Computed values

r2SCAN gives cesium titanium(IV) iodide (space group Fm-3m) (remark: doubtful) a low-frequency dielectric constant of 8.8.

mTASK predicts that magnesium acetylide (space group P4$_{2}$/mnm) (+1.5% equibiaxial strain in (110)) (remark: doubtful) has a harmonic average of the effective mass of holes over crystal directions of 1.469 m_0.

PBEsol gives the zirconium iridium arsenide ZrIrAs (space group P4/nmm) a theoretical E$_{gap}$ of 0.00 eV.

HSE06 gives Rb$_{2}$SCl$_{4}$Br$_{2}$ (space group I4/mmm) a formation energy from the elements of -0.94 eV per atom.

PBEsol predicts that the zinc cadmium sulfide ZnCdS$_{4}$ (space group P2$_{1}$/c) has a harmonic average of the effective mass of holes over crystal directions of 0.445 m_0, an arithmetic mean of the Voigt and Reuss shear moduli of 31.38 GPa, a Young's modulus E in the Hill approximation of 82.57 GPa, a Hill-averaged Poisson ratio of 0.316 and a polycrystalline longitudinal sound velocity of 5.082 km/s.

revTPSS predicts that Ca$_{2}$SiSe$_{4}$ (space group P2$_{1}$/m) (at the lattice parameters of Ca$_{2}$SiS$_{4}$) has a theoretical smallest direct gap of 1.984 eV.

r2SCAN gives the lanthanum lutetium scandium selenide LaLuSc$_{2}$Se$_{6}$ (space group P3m1) (remark: doubtful: the cell's symmetry or starting geometry may have kept it from a lower structure) a harmonic average of the effective mass of holes over crystal directions of 0.313 m_0.

r2SCAN predicts that MgMn$_{2}$GeO$_{6}$ (space group R3) has a formation energy from the elements of -2.23 eV per atom.